Simulation summary

Calculations on thermal ALD of CoSi on Co/Si-terminated CoSi(100) from Co(tmeda)Cl2, then SiH2I2 (doses: 10 Pa for 2 s then 100 Pa for 10 s, with 5 s purges, tmeda: tetramethylethylenediamine) with a mean-field microkinetic model on rev-vdW-DF2 (worse than guessing on published processes) (remark: this model missed its lab check; growth from the precursor alone may be false; the precursor already loosens a ligand as it lands; the model has no sink for the precursor's carbon, so any that stays limits growth; some by-products' volatility is assumed; whether it grows is reversed if a metal atom can join or leave the film with one halogen; by-products leave only because the model's crowding weakens their binding; self-limited growth, off the film's composition) yield a net Co atom uptake per ALD cycle at 200 °C of 8.1 atoms/nm² and a net Si atom uptake per ALD cycle at 200 °C of 16 atoms/nm².
Calculations on thermal atomic layer deposition of CoSi2 from CoCl2 followed by Si2H6 on the Si-terminated CoSi2(111) surface (doses: 10 Pa for 2 s then 100 Pa for 10 s, with 5 s purges) with a mean-field microkinetic model on optB88-vdW//rev-vdW-DF2 (worse than guessing on published processes) (remark: this model missed its lab check; growth from the precursor alone may be false; some by-products' volatility is assumed; saturation is unsure, as dense layers rebuild the surface; self-limited growth, off the film's composition) yield a net Co atom uptake per ALD cycle at 100 °C of 1.8 atoms/nm² and a net Si atom uptake per ALD cycle at 100 °C of 1.9 atoms/nm².